## Ag3 Pt1 [C2/m]
r2SCAN results
mean net atomic charge of Pt from Bader analysis: -0.42 e
mean net atomic charge of Ag from Bader analysis: 0.14 e

## Mg2 Zn1 [Pnma]
r2SCAN results
average QTAIM atomic volume of Mg: 7.9 Å^3
average QTAIM atomic volume of Zn: 41.6 Å^3

## Rb2CeI4Cl2 [C2/m]
HSE06 results
calculated direct band gap: 1.94 eV
calculated fundamental gap including spin–orbit effects: 1.64 eV
calculated spin-orbit-corrected direct band-gap energy: 1.74 eV

## As5 Co5 V4 [I-4]
HSE06 results
calculated direct band gap: 1.86 eV
calculated fundamental gap including spin–orbit effects: 1.65 eV